{"compound": "amorphous HfO2 with 6.7 OH per nm²", "system": "reaction [C4H9S]* + MoO2Cl2 → Cl* + [C4H9S]MoO2Cl at a full inhibitor layer of butanethiol (bound by BuSH + OH* → C4H9S* + H2O; 3.3 per nm²), 1.19 nm² cell", "method": "HSE06-D3(BJ)//r2SCAN+rVV10", "remark": "not checked against measurements; one patch of a glass that a learned potential made; the separated products may be too high", "overall reaction energy, separated reactants to separated products [eV]": -0.23}
{"compound": "amorphous 5:1:6 indium-gallium-zinc oxide", "system": "O atom (neighbours Ga at 1.89 Å (which has 4 O), Zn at 1.90 Å (4 O), In at 2.17 Å (4 O), In at 2.36 Å (6 O); 2.44 Å from the defect) at interstitial H (charge -1; as H on metal; nearest metals Zn at 1.9 Å, In at 2.0 Å, In at 2.2 Å, Zn at 3.2 Å and Ga at 3.3 Å)", "method": "LAK ΔSCF on r2SCAN geometries", "remark": "not checked against measurements; a learned potential made the glass; usually not the lowest form at this charge; without the cell's charged background, about 0.2 eV higher per unit of positive charge", "oxygen 1s core-level binding energy minus its mean value in the film without defects [eV]": 0.67}
{"compound": "low quartz (SiO2)", "system": "C-As pair (CO–AsSi), charge 0, spin 1/2, about C1 symmetry, nucleus: O with 2 Si at 1.60 to 1.61 Å, 2.87 Å from the atom with the most spin", "method": "DFT-HSE06", "¹⁷O Fermi contact term [MHz]": -4.01, "A_dip(¹⁷O) (A∥ = A_iso + 2A_dip) [MHz]": -3.32, "oxygen-17 quadrupole coupling constant (QCC) [MHz]": -4.80, "asymmetry parameter η": 0.29, "net unpaired spin inside the atomic Voronoi polyhedron [electrons]": 0.019, "atomic s spin population ρs (PAW sphere) [electrons]": 0.001}
{"compound": "C", "space_group": "Fd-3m", "system": "Cl on C's site, charge +1", "method": "DFT-PBEsol", "remark": "from a small supercell, whose images affect the defect strongly; the force constants are rough", "on-site force constant of Cl along the softest direction [eV/Å²]": 30.9, "on-site force constant of Cl along the intermediate principal axis [eV/Å²]": 30.9, "on-site force constant of Cl along the stiffest direction [eV/Å²]": 32.4}
{"compound": "RuSi", "space_group": "Pm-3m", "system": "under uniaxial tension along [111], all other stress components relaxed", "method": "DFT-r2SCAN", "remark": "past the first instability in r2SCAN", "ε_trans along [1-10] at ε_axial = +10% [%]": -2.9, "ε_trans along [1-10] at ε_axial = +12.5% [%]": -3.4, "ε_trans along [1-10] at ε_axial = +15% [%]": -4.0, "ε_trans along [1-10] at ε_axial = +17.5% [%]": -4.6, "ε_trans along [1-10] at ε_axial = +20% [%]": -5.1, "ε_trans along [1-10] at ε_axial = +22.5% [%]": -5.7}
{"compound": "amorphous 4:2:3 indium-gallium-zinc oxide", "system": "Zn atom (bonded to 4 O at 1.89 to 2.02 Å), defect-free, melt-quenched sample 6", "method": "r2SCAN with semicore states", "remark": "such values missed their lab check; a learned potential made the glass", "⁶⁷Zn C_Q [MHz]": -13.7}
{"compound": "gas-phase dissociation CF3OCF=CF2⁺ → CF3OCCF2⁺ + F", "system": "parent molecule: perfluoro(methyl vinyl ether)", "method": "ωB97M-V//ωB97X-D3(BJ)", "remark": "not checked against measurements", "dissociation energy (T = 0 K) [eV]": 4.73}
{"compound": "Si(111)-Cl surface with 6.9 nm⁻² of additional adsorbed Cl on top of one Cl per top Si atom", "system": "removal of one surface atom as SiCl3(g), A = 1.15 nm² per surface cell", "method": "r2SCAN+rVV10", "remark": "not checked against measurements; a rebuilt layer, which a real surface needn't reach; an upper bound", "ΔE_removal at the most favorable site found, with any ligands drawn from the surface [eV]": 1.71}
{"compound": "amorphous InGaZnO4 cooled from the melt at 3 K/ps", "system": "Ga atom (bonded to 4 O; 2.49 Å from the defect) at interstitial H (charge -1; as H on metal; nearest metals Ga at 1.7 Å, Zn at 1.8 Å, Ga at 2.5 Å, In at 2.9 Å and In at 3.2 Å)", "method": "HSE06 on r2SCAN geometries", "remark": "such values missed their lab check; a learned potential made the glass; usually not the lowest form at this charge", "⁷¹Ga quadrupolar coupling constant C_Q [MHz]": -20.0}
{"compound": "CaNi2Si", "space_group": "P6_3/mmc", "system": "(10-11) single crystal, transport along [-12-10], fully diffuse surface scattering (p = 0)", "method": "r2SCAN + a Boltzmann size-effect model", "remark": "not checked against measurements; its bulk resistivity comes from a calculation that missed its lab check", "resistivity of a 5 nm wide square wire at 295 K [μΩ-cm]": 20.9, "resistivity of a 10 nm wide square wire at 295 K [μΩ-cm]": 14.6, "resistivity of a 20 nm wide square wire at 295 K [μΩ-cm]": 11.3}
{"compound": "gaseous BH(NHMe)2", "system": "name: bis(methylamino)borane", "method": "ωB97M-V without VV10//ωB97X-D3(BJ)", "μ [D]": 1.26}
{"compound": "Si–H oxidation reaction of Si(OH)2F-H with the HO2⁻ ion in aqueous solution", "system": "stepwise oxidation mechanism, 3 additional explicit waters, etchant concentration 1 mol/L", "method": "ωB97M-V/SMD//B3LYP-D4", "remark": "this method missed its lab check", "Gibbs free energy of association of the separated reactants into the reactant complex at 25 °C [kJ mol⁻¹]": -24.4, "free energy of the Si–O bond-forming transition state TS1 relative to the isolated reactants at 25 °C [kJ mol⁻¹]": 11.2, "G(adduct intermediate) − G(separated reactants) at 25 °C [kJ mol⁻¹]": -26.1, "relative Gibbs energy of the post-reaction complex (25 °C, separated reactants as zero) [kJ mol⁻¹]": -464.8}
{"compound": "Mg/W co-substituted wurtzite GaN with cation-site fractions of 6.25% Mg and 2.08% W", "system": "stress-free, Ga44Mg3WN48 SQS supercell, one configuration", "method": "r2SCAN+rVV10", "mass density [g/cm³]": 6.035, "effective polar phonon frequency perpendicular to the c axis [1/cm]": 539, "effective polar phonon frequency along c [1/cm]": 510}
{"compound": "the gas-phase reaction GeH3(SiH3) → GeH2 + SiH4", "method": "CCSD(T)//PBE0-D3(BJ)", "remark": "not checked against measurements", "ΔH_rxn at 298 K [kJ mol⁻¹]": 161.7}
{"compound": "a-Ga-Zn-O (cation ratio Ga:Zn = 1:1)", "system": "O atom (bonded to 3 Ga; 2.78 Å from the defect) at interstitial H (charge -1; as a hydroxyl; nearest metals Ga at 2.5 Å, Ga at 2.5 Å, Zn at 2.5 Å, Zn at 2.6 Å and Zn at 2.8 Å)", "method": "HSE06 on r2SCAN geometries", "remark": "such values missed their lab check; a learned potential made the glass; metals trap two of the electrons, and in HSE06 such forms are almost never as stable as charge +1", "NQCC C_Q for ¹⁷O [MHz]": 5.64}
{"compound": "a-Si3N4 slab terminated by NH2 (4.3 nm⁻²) and NH (4.3 nm⁻²)", "system": "reaction N-H* + Hf(NMe2)4 → N-Hf(NMe2)3* + HNMe2 (Hf(NMe2)4 = tetrakis(dimethylamido)hafnium) at a full inhibitor layer of trichloro(propyl)silane (bound by Si(nPr)Cl3 + H* → SiC3H7Cl2* + HCl; 2.6 per nm²), less one molecule per cell,, lateral cell area 1.16 nm², under 10 Pa of gas", "method": "transition-state theory on HSE06-D3(BJ)//r2SCAN+rVV10", "remark": "not checked against measurements; its edge-sharing tetrahedra may be unusually reactive; one patch of a glass that a learned potential made; the slab has a lower form; with estimated vibrations", "log10 of the net turnover frequency in s⁻¹ at 150 °C, neglecting competing reactions": -13.4, "log10 of the net turnover frequency in s⁻¹ at 250 °C, neglecting competing reactions": -12.2, "log10 of the net turnover frequency in s⁻¹ at 350 °C, neglecting competing reactions": -11.3}
{"compound": "a Si dangling bond (backed by two N and one O) with added F near the interface of Si4O5N2 on Si(001)", "system": "4.1 Å into the amorphous Si4O5N2 from interface 1", "method": "DFT-HSE06", "remark": "one site in one model; the site was built around H, so may be tight; a lower structure may be missing; not checked against measurements", "energy of passivation with F2 molecules as the source or sink of atoms (EF midway between the Si VBM and CBM, negative if exothermic) [eV]": -4.66, "ΔE_pass (from HF, 1/2 H2 released, EF at Si midgap, negative if exothermic) [eV]": -1.76}
{"compound": "a-Ga-Zn-O (cation ratio Ga:Zn = 1:2)", "system": "O atom (bonded to 1 Ga and 3 Zn; 2.92 Å from the defect) at an O vacancy (charge 0; the missing O was bonded to 2 Ga and 1 Zn; nearest metals Ga at 1.6 Å, Ga at 1.6 Å, Zn at 2.9 Å, Zn at 3.4 Å and Zn at 3.4 Å)", "method": "HSE06 on r2SCAN geometries", "remark": "such values missed their lab check; a learned potential made the glass; includes a lasting rearrangement of the glass", "NQCC C_Q for ¹⁷O [MHz]": 2.55}
{"compound": "Th segregated to the coincidence interface between Ir(111) and TiN(001)", "system": "one impurity atom per 1.02 nm², near-coincidence match of 16:11 surface cells, in-plane rotation 4.3°, misfit accommodated by straining TiN 3.6% and 0.3%", "method": "RPBE", "remark": "the same calculation in r2SCAN missed its lab check; an idealized interface, with no sites tried inside the TiN", "Rice-Wang strengthening energy per solute atom (positive = strengthening, negative = embrittling), solute remaining on the Ir surface [eV]": -2.12}
{"compound": "wurtzite GaN", "system": "W in an interstitial position (W_i), μ_tot(q = +3) = 1 μB, μ_tot(q = +2) = 2 μB, q = +3 in a metastable atomic configuration", "method": "r2SCAN + one-dimensional multiphonon theory with HSE06 coupling", "remark": "the carrier changes its orbital on the way; from an extrapolated curve; the repulsion is overstated; depends on where the coupling is taken; such values missed their lab check badly, and real capture can be far faster", "direct multiphonon hole capture cross-section at 300 K, charge state +2 [cm²]": 2.6e-20}
{"compound": "clean (110)-oriented RuAl surface", "system": "F atom (bonded to W, and to Ru of the surface) of intact adsorbed WF6, θ = 1.00 nm⁻²", "method": "RPBE ΔSCF on r2SCAN+rVV10 geometries", "remark": "its lab check passed, but had no case like this; partly dissociated, with a bond stretched by over 18%; at best metastable, as a reacted form is lower", "F 1s core-electron binding energy (CEBE) from EF on a scale anchored to one measured line [eV]": 684.53}
{"compound": "gas-phase ion-pair formation e⁻ + SiMe(vinyl) → Si(vinyl)⁺ + CH3⁻ + e⁻", "method": "r2SCAN-D4//ωB97X-D3(BJ)", "remark": "not checked against measurements", "thermochemical threshold at 0 K [eV]": 9.93}
{"compound": "gaseous GeMe3(StBu)⁻", "system": "doublet, anion of: (tert-butanethiolato)trimethylgermane", "method": "ωB97X-D3(BJ)", "remark": "the ion is at best metastable", "Hirshfeld charge of the germanium atom [e]": 0.19, "least positive methyl ligand charge (Hirshfeld) [e]": -0.25, "highest signed partial charge on one Me ligand (Hirshfeld partitioning) [e]": -0.21, "Hirshfeld charge on the tert-butanethiolato ligand [e]": -0.52, "Hirshfeld spin population ρ_spin(Ge)": 0.43, "lowest integrated Hirshfeld spin density on a single CH3 ligand": 0.02}
{"compound": "WSi2", "space_group": "I4/mmm", "system": "Mg diffusing interstitially", "method": "PBEsol on r2SCAN geometries", "remark": "not checked against measurements; may not be converged with the cell's size", "solution energy at the highest saddle point, relative to bulk Mg [eV]": 9.35}
{"compound": "h-BN", "space_group": "P6_3/mmc", "system": "Ru substitutional on B (RuB)", "method": "DD-RSH-CAM", "remark": "a charge may not be stable", "maximum stable charge state, q_max [e]": 2}
{"compound": "interstitial C at the coincidence interface of Al3Sc(111) with Si-terminated 3C-SiC(111)", "system": "one solute atom per 1.16 nm², matched at 4:13 surface cells, rotated by 13.9°, SiC strained by 4.1% and 4.1%", "method": "RPBE", "remark": "the same calculation in r2SCAN missed its lab check; an idealized interface, with no sites tried inside the SiC; the conductor would break within itself first; includes a transfer of charge that parted faces wouldn't have", "solute-induced change in the work of separation per solute atom in the Rice-Wang model, solute on the SiC side after fracture (negative = embrittling) [eV]": 0.58}
{"compound": "clean TiN (100) facet", "system": "reaction [C4H10O3P]* + Ru(PhEt)(Et-chd) → [C4H10O3P]Ru(PhEt)* + Et-chd (Ru(PhEt)(Et-chd) = (1-ethyl-1,4-cyclohexadiene)(ethylbenzene)ruthenium) at a full inhibitor layer of butylphosphonic acid (bound by BuPO3H2 → PC4H10O3* + ½ H2; 5.6 per nm²), less one molecule per cell,, lateral cell area 1.78 nm², under 10 Pa of gas", "method": "transition-state theory on optB88-vdW//r2SCAN+rVV10", "remark": "not checked against measurements; from a constrained structure, not a true saddle; with estimated vibrations", "log10 of the reaction probability at 250 °C": -53.3}
{"compound": "InP (F-43m) with C on 6.25% of the P sites (1.2×10²¹ cm⁻³)", "system": "periodic array of neutral dopants, at the undoped r2SCAN+rVV10 lattice, no spin-orbit coupling", "method": "DFT-r2SCAN", "remark": "not checked against measurements", "cell volume times rms matrix element of the dopant potential between valence states separated by 0.76 Å⁻¹ and lying 0.25 eV from the band edge [eV Å³]": 12}
{"compound": "substitutional H on an O site in amorphous gallium zinc oxide (Ga/Zn = 5/1)", "system": "charge +1, H coordinated by 2 Ga (1.67 Å, 1.69 Å), nearest-neighbour O of H at 2.78 Å", "method": "DFT-r2SCAN", "remark": "a learned potential made the glass; this method's wavenumbers just missed their lab check", "highest harmonic vibrational frequency of H [1/cm]": 1711, "Bader charge of the hydrogen atom [e]": -0.45}
{"compound": "clean (100)-oriented MgO surface", "system": "C atom (in C5H7O2; bonded to O and 2 C; one of 2 alike) of reacted acetylacetone (enol) (split into C5H7O2 (on Mg) and H (on O)), θ = 0.71 nm⁻²", "method": "r2SCAN+rVV10", "remark": "other products may be lower", "length of the C–O bond [Å]": 1.26, "shortest C–C bond length [Å]": 1.40, "longest C–C bond length [Å]": 1.51, "vertical position with respect to the top non-H surface atom prior to adsorption [Å]": 3.1}
{"compound": "CH3C(C)O/Ru(10-15) adsorption system", "method": "optB88-vdW//rev-vdW-DF2", "remark": "the same calculation in rev-vdW-DF2 missed its lab check", "formation energy w.r.t. CH4(g) + H2O(g) + H2(g) [eV]": 1.70}
{"compound": "one W atom on free-standing graphene with a six-atom hole (one ring) whose 6 rim atoms are replaced by O", "system": "where it lands", "method": "r2SCAN+rVV10", "QB(W) [e]": 0.59, "Hirshfeld atomic spin moment, W [μB]": 3.86, "total magnetization [μB]": 4, "distance of closest approach between W and C atoms [Å]": 2.11}